Calculations on the complex formed by boron on a lattice site and the iron interstitial in c-Si (charge +1, Cs but nearly C3v symmetry, local vibrational mode: the 2nd highest of 2) with r2SCAN yield a ¹¹B→¹⁰B isotope shift of the harmonic frequency for the defect's B atom of 19.1 1/cm and a ²⁸Si→³⁰Si isotope shift of the harmonic frequency for one Si atom 2.12 Å from the defect's B of -2.6 1/cm.